Calculated properties

La2Cu2Au3 (C2/m), external pressure of 2 GPa by rSCAN => density of states within about 0.2 eV of the Fermi level 0.550 states/eV per atom
TaOsAgO6 (P312), +1% isotropic strain within the (0001) plane by LDA => density of states within about 0.2 eV of the Fermi level 0.612 states/eV per atom, spin polarisation near the Fermi level 3.65 %, largest spin moment on one atom 0.527 μB
TaRuFeTl (F-43m) by PBEsol => density of states within about 0.2 eV of the Fermi level 0.304 states/eV per atom, mean Fermi velocity 2.234 10⁵ m/s, shear modulus (Hill average) 87.83 GPa, Young's modulus (Hill average) 233.4 GPa, elastic constant C11 322.0 GPa, elastic constant C12 180.3 GPa
NbSe (P-6m2) by SCAN => density of states within about 0.2 eV of the Fermi level 0.655 states/eV per atom, mean Fermi velocity 5.134 10⁵ m/s
CoIn4 (Im-3m) by MS0 => density of states within about 0.2 eV of the Fermi level 0.419 states/eV per atom, spin polarisation near the Fermi level 16.12 %, largest spin moment on one atom 1.244 μB
TiNbMoCo (Imm2) by vdW-DF-cx => density of states within about 0.2 eV of the Fermi level 1.181 states/eV per atom, mean Fermi velocity 2.786 10⁵ m/s
Rh4Ni2In2BC (I4/mmm) by WC => density of states within about 0.2 eV of the Fermi level 0.476 states/eV per atom
ScTiNi2 (P4/mmm) by LDA => density of states within about 0.2 eV of the Fermi level 1.041 states/eV per atom, mean Fermi velocity 3.166 10⁵ m/s
Au2GaGe2 (Cmc21), in the unit cell of Au2GaSn2 by r2SCAN => density of states within about 0.2 eV of the Fermi level 0.280 states/eV per atom, shear modulus (Hill average) 15.46 GPa, Young's modulus (Hill average) 29.32 GPa, Poisson's ratio (Hill average) -0.052, longitudinal speed of sound in a polycrystal 1.874 km/s, transverse speed of sound in a polycrystal 1.357 km/s
body-centered cubic V, +0.75% uniaxial deformation along [111] by HISS => density of states within about 0.2 eV of the Fermi level 1.258 states/eV per atom, mean Fermi velocity 5.365 10⁵ m/s, energy relative to the unstrained cell -0.768 meV/atom, uniaxial stress, positive in tension -2.534 GPa
ZrTa2WC4 (C2/m) by HISS => density of states within about 0.2 eV of the Fermi level 0.274 states/eV per atom
BaCeMn2O6 (P4/mmm) by MS-PBEl => density of states within about 0.2 eV of the Fermi level 0.542 states/eV per atom, spin polarisation near the Fermi level 99.95 %, largest spin moment on one atom 3.403 μB
Pb3NiN2O (P4/mmm) by LDA => density of states within about 0.2 eV of the Fermi level 0.610 states/eV per atom, largest spin moment on one atom 0.000 μB
Mo4WAl (C2/m), +1% biaxial strain in the (001) plane by HSE06 => density of states within about 0.2 eV of the Fermi level 0.387 states/eV per atom, energy relative to the unstrained cell 4.497 meV/atom, mean in-plane stress, positive in tension 4.661 GPa
TiPtNiCd (I-4m2) by LAK => density of states within about 0.2 eV of the Fermi level 0.446 states/eV per atom, mean Fermi velocity 2.258 10⁵ m/s
Pd2Ir3Ni2 (R3m) by r2SCAN+rVV10 => density of states within about 0.2 eV of the Fermi level 1.206 states/eV per atom